DFT results

francisite-type BiCu3O2(SeO3)2I; r2SCAN+U+rVV10; bismuth 6s occupation number per atom 1.8; DOS-weighted average of E − E_VBM over occupied Bi 6s states -8.89 eV; bismuth 6p occupation number per atom 1.2; DOS-weighted average of E − E_VBM over occupied Bi 6p states -4.75 eV; copper 3d occupation number per atom 9.2; DOS-weighted average of E − E_VBM over occupied Cu 3d states -3.97 eV
Mg2NiSi2 (C2/m); DFT-r2SCAN; electronic density of states at the Fermi level N(E_F) 0.29 per eV per atom
FrTiSe2 (C2/c, no. 15); r2SCAN+rVV10; volume 35.6 Å^3/atom
Gd2Cu2O2TeS (P4mm); DFT-r2SCAN; gadolinium 5d occupation number per atom 1.4; DOS-weighted average of E − E_VBM over occupied Gd 5d states -4.59 eV; gadolinium 4f occupation number per atom 7.1; DOS-weighted average of E − E_VBM over occupied Gd 4f states -4.94 eV; copper 3d occupation number per atom 9.8; DOS-weighted average of E − E_VBM over occupied Cu 3d states -2.53 eV
NiAlIrO6 (P-31c, no. 163); r2SCAN+U; 3d-projected local density of states at the Fermi level per eV per nickel atom 0.093; 3p-projected local density of states at the Fermi level per eV per aluminum atom 0.014; 5d-projected local density of states at the Fermi level per eV per iridium atom 0.86; 2p-projected local density of states at the Fermi level per eV per oxygen atom 0.29
Ti3PdO (Cmcm, no. 63); DFT-r2SCAN; L* 81; CIELAB a* 1; b* value 6; metric chroma C*_ab 6
Cu2C5NH4SBr (Pc, no. 7); DFT-r2SCAN; hydrostatic pressure coefficient of the energy gap 44.8 meV/GPa; theoretical V(dE_g/dV) -1.00 eV; theoretical derivative of the smallest direct gap with respect to ln V 0.36 eV; K 22.3 GPa
Sr2PdAg3Ga4 (P-4m2); DFT-r2SCAN; palladium 4d occupation number per atom 9.4; occupied Pd 4d band center relative to the Fermi level -3.15 eV; silver 4d occupation number per atom 9.7; occupied Ag 4d band center relative to the Fermi level -5.34 eV; gallium 4s occupation number per atom 1.4; occupied Ga 4s band center relative to the Fermi level -6.20 eV
Mg2Zn3Ga3 (Pmmm, no. 47); DFT-r2SCAN; V_zz(Mg) 0.02 ×10²¹ V/m²
RaTl2Po2 (R-3m, no. 166); r2SCAN+rVV10; energy separation between the two highest valence bands 0.64 eV
Sc5Ru2 (C2/c, no. 15); DFT-r2SCAN; resistivity–mean free path product along the worst axis 40.5 ×10⁻¹⁶ Ω m²
BaInN (C2/m, no. 12); r2SCAN+rVV10; ΔE_f -0.63 eV per atom
Ba6ZrO8 (Fm-3m, no. 225); DFT-HSE06; theoretical energy band gap 4.00 eV
C6H6N2O4 (Pc, no. 7); r2SCAN+rVV10; ΔE_f -0.55 eV per atom
LaMg4Rh2 (P42/mnm, no. 136); DFT-r2SCAN; bulk elastic modulus 69 GPa
SiBr2F10 (P21/c, no. 14); r2SCAN+rVV10; silicon 3p occupation number per atom 0.6; DOS-weighted average of E − E_VBM over occupied Si 3p states -4.88 eV; bromine 4p occupation number per atom 3.3; DOS-weighted average of E − E_VBM over occupied Br 4p states -3.73 eV; fluorine 2p occupation number per atom 5.5; DOS-weighted average of E − E_VBM over occupied F 2p states -3.21 eV